Q: What does r²SCAN+rVV10 with HSE06 band edges give for a film of trivanadium silicide (100) on cesium tellurium chloride (100) (remark: this method failed a lab check: a barrier's change between two metals on one substrate)?
A: The n-SBH is 1.45 eV and the p-SBH is 1.74 eV.

Q: What does r²SCAN+rVV10 with HSE06 band edges give for R-3m Bi(01-12) on R-3 Zn2SiO4(11-20) (remark: this method failed a lab check: a barrier's change between two metals on one substrate)?
A: The n-SBH is 1.33 eV and the p-SBH is 3.52 eV.

Q: What does r²SCAN with HSE06 band edges give for ScPd on germanium(110) (remark: this method failed its lab check)?
A: The n-SBH is 0.42 eV and the p-SBH is 0.23 eV.

Task: estimate the r²SCAN+rVV10 with HSE06 band edges result for a film of hexagonal cobalt(0001) on InGaO₃(0001) (remark: this method failed a lab check: a barrier's change between two metals on one substrate).
Answer: n-SBH 1.08 eV and p-SBH 2.22 eV

Task: estimate the r²SCAN with HSE06 band edges result for V3Si on AlAs(001) (remark: this method failed a lab check: a barrier's change between two contacts on one III–V crystal; this method failed a lab check: a barrier's change between two nitrides or other such compounds on Si or Ge).
Answer: n-SBH 0.86 eV and p-SBH 1.14 eV

Q: What does r²SCAN with hybrid band edges give for the Sc₀.₇Zr₀.₃O₁.₆₅/4H-SiC interface (remark: a learned potential made the glass; this method failed a lab check: barrier for electrons)?
A: The conduction band discontinuity (Sc₀.₇Zr₀.₃O₁.₆₅ relative to 4H-SiC) is 0.456 eV.

Task: estimate the r²SCAN+rVV10 with HSE06 band edges result for I4/mcm CuAl2(101) on C2/m Ga2O3(100) (remark: this method failed a lab check: a barrier's change between two metals on one substrate).
Answer: n-SBH -0.11 eV and p-SBH 4.28 eV

Task: estimate the r²SCAN with HSE06 band edges result for diplatinum silicide on indium phosphide (001) (remark: this method failed a lab check: a barrier's change between two contacts on one III–V crystal; this method failed a lab check: a barrier's change between two nitrides or other such compounds on Si or Ge).
Answer: n-SBH 0.45 eV and p-SBH 0.88 eV

Q: What does r²SCAN with hybrid band edges give for the SiTiO₄/gallium nitride interface (remark: a learned potential made the glass; this method failed a lab check: barrier for electrons)?
A: The conduction band discontinuity (SiTiO₄ relative to GaN) is 1.576 eV.

Task: estimate the r²SCAN+rVV10 with HSE06 band edges result for a film of palladium(110) on lanthanum hafnate (110) (remark: this method failed a lab check: a barrier's change between two metals on one substrate).
Answer: n-SBH 2.83 eV and p-SBH 3.08 eV

Q: What does r²SCAN+rVV10 with HSE06 band edges give for a film of holmium monotelluride (100) on arsenic telluride (001) (remark: this method failed a lab check: a barrier's change between two metals on one substrate; 4f levels left out)?
A: The n-SBH is -0.15 eV and the p-SBH is 0.81 eV.

Q: What does r²SCAN+rVV10 with HSE06 band edges give for Ca-terminated calcium stannate (010) (orthorhombic perovskite type) covered by tantalum(110)?
A: The n-SBH is -0.11 eV.

Task: estimate the r²SCAN+rVV10 with HSE06 band edges result for antimony trioxide (100) (valentinite type) covered by nickel(001).
Answer: n-SBH 1.27 eV

Task: estimate the r²SCAN with HSE06 band edges result for ZrIr₂ on silicon(001) (remark: this method failed its lab check).
Answer: n-SBH 0.48 eV and p-SBH 0.64 eV

Q: What does r²SCAN+rVV10 with HSE06 band edges give for a film of bismuth iridate (111) on lanthanum oxyselenide (0001) (remark: this method failed a lab check: a barrier's change between two metals on one substrate)?
A: The n-SBH is 2.54 eV and the p-SBH is 0.72 eV.

Q: What does r²SCAN with HSE06 band edges give for nickel monoaluminide on cadmium telluride (001) (remark: this method failed a lab check: a barrier's change between two contacts on one III–V crystal; this method failed a lab check: a barrier's change between two nitrides or other such compounds on Si or Ge)?
A: The n-SBH is 0.32 eV and the p-SBH is 0.92 eV.

Task: estimate the r²SCAN+rVV10 with HSE06 band edges result for a film of LaCuO₃(10-14) on yttrium chromite (001) (remark: this method failed a lab check: a barrier's change between two metals on one substrate).
Answer: n-SBH 3.13 eV and p-SBH 1.31 eV

Q: What does r²SCAN with HSE06 band edges give for Sc₃CoC₄ on 3C-SiC(001) (remark: this method failed its lab check)?
A: The n-SBH is 0.39 eV and the p-SBH is 1.83 eV.

Task: estimate the r²SCAN+rVV10 with HSE06 band edges result for calcium oxide (110) (rock salt type) covered by tungsten(110).
Answer: n-SBH 1.43 eV

In the lab, Ag on KBr shows a Schottky barrier for electrons of 4.3 eV (single crystal, evaporated Ag on cleaved face, Fowler plot, internal photoemission).
Task: estimate the r²SCAN+rVV10 with HSE06 band edges result for potassium bromide (110) (rock salt type) covered by silver(001).
Answer: n-SBH 2.11 eV

Q: What does r²SCAN+rVV10 with HSE06 band edges give for Pm-3m LaSn3(110) on P21/c Ca3WO6(10-1) (remark: this method failed a lab check: a barrier's change between two metals on one substrate)?
A: The n-SBH is 0.44 eV and the p-SBH is 4.18 eV.

Q: What does r²SCAN+rVV10 with HSE06 band edges give for a film of YAg(111) on Ba₅Nb₄O₁₅(0001) (remark: this method failed a lab check: a barrier's change between two metals on one substrate)?
A: The n-SBH is 0.50 eV and the p-SBH is 3.60 eV.

Q: What does r²SCAN with hybrid band edges give for the Y₀.₇P₀.₃O₁.₈/1L tungsten diselenide interface (remark: a learned potential made the glass; this method failed its lab check)?
A: The conduction band discontinuity (Y₀.₇P₀.₃O₁.₈ relative to WSe₂) is 3.003 eV and the valence band discontinuity (barrier for holes) is 2.295 eV.

Task: estimate the r²SCAN with HSE06 band edges result for AuCu₃ on SiGe(110) (remark: this method failed its lab check).
Answer: n-SBH 0.70 eV and p-SBH 0.34 eV

Q: What does r²SCAN+rVV10 with HSE06 band edges give for a film of platinum diselenide (0001) on zinc silicon arsenide (110) (remark: this method failed a lab check: a barrier's change between two metals on one substrate)?
A: The n-SBH is 1.15 eV and the p-SBH is 0.54 eV.

Q: What does HSE give for NiSi₂(111)/Si(111) interface (type B) with Ti substituted for Ni (sheet concentration of 1.95×10¹⁴ atoms/cm²) (remark: another sort of site lies lower; an idealized interface; the same calculation in r2SCAN failed its lab check)?
A: The electron barrier height is 0.22 eV and the Schottky barrier height for holes is 0.93 eV.

Q: What does r²SCAN with hybrid band edges give for the Ga₀.₇Ta₀.₃O₁.₈/gallium nitride interface (remark: a learned potential made the glass; this method failed a lab check: barrier for electrons)?
A: The conduction band discontinuity (Ga₀.₇Ta₀.₃O₁.₈ relative to GaN) is 1.284 eV.

Q: What does r²SCAN+rVV10 with HSE06 band edges give for Cmce Ga(111) on P21/c As2Se3(010) (remark: this method failed a lab check: a barrier's change between two metals on one substrate)?
A: The n-SBH is 1.24 eV and the p-SBH is 0.73 eV.

Task: estimate the r²SCAN+rVV10 with HSE06 band edges result for P63/mmc Zr(0001) on Pa-3 FeS2(100) (remark: this method failed a lab check: a barrier's change between two metals on one substrate).
Answer: n-SBH 0.41 eV and p-SBH 1.83 eV

Task: estimate the r²SCAN+rVV10 with HSE06 band edges result for yttrium phosphate (100) (zircon type) covered by chromium(110).
Answer: n-SBH 3.31 eV

Q: What does r²SCAN with HSE06 band edges give for titanium digermanide on 4H-SiC(000-1) (remark: this method failed its lab check)?
A: The n-SBH is 0.79 eV and the p-SBH is 2.34 eV.

Task: estimate the r²SCAN+rVV10 with HSE06 band edges result for a film of nickel ditelluride (0001) on germanium difluoride (101) (remark: this method failed a lab check: a barrier's change between two metals on one substrate).
Answer: n-SBH 2.64 eV and p-SBH 2.50 eV